According to DD-PBE0 on HSE06 geometries, arsenic incorporated on the nitrogen sublattice (AsN) in β-Si3N4 [P63/m, no. 176] (charge -1, spin 1/2, on the N site with 3 Si at a mean 1.74 Å, about C1 symmetry, nucleus: N with 3 Si at 1.70 to 1.77 Å, 1.77 Å from the atom with the most spin) (remark: this charge is never the stable one) has an isotropic ¹⁴N hyperfine coupling a of 49.3 MHz, an axial ¹⁴N hyperfine coupling b (A∥ = a + 2b) of 1.76 MHz, a quadrupole coupling eQVzz/h of ¹⁴N of -2.36 MHz and a net spin on the atom (in its Voronoi cell) of 0.057 electrons.